We ran AM05 on cadmium substituting for palladium (site 2 of 4) in Pd9NiSn2 in P4/mmm, No. 123 (11.1% Cd) and found that its electronic density of states near the Fermi level (within about 0.4 eV) is 0.898 states/eV per atom, its spin polarization around the Fermi energy is -23.64 %, its total magnetic moment per cell is 0.797 μ_B and its largest local spin magnetic moment μ_spin is 0.537 μ_B. When neutral antisite silicon on the germanium sublattice (site 2 of 2) in SnSi4C3Ge2 in P3m1, No. 156 (30-atom cell, from the pure elements) is calculated with rev-vdW-DF2 (remark: doubtful: it includes the strain energy of another functional's geometry), the energy of formation is -0.41 eV. We ran WC on ordered In0.5Ga0.5AlBP3 in P1, No. 1 (remark: doubtful: it includes the strain energy of another functional's geometry) and found that its mixing enthalpy with respect to Cm InAlBP3 and Cm GaAlBP3 is 5.430 meV/atom. When nickel substituting for rhodium (14-fold site) in Hf4Rh3Zn in I4/mmm, No. 139 (1 in 12) is calculated with DFT (PBEsol), the electronic density of states near the Fermi level (within about 0.4 eV) is 0.754 states/eV per atom.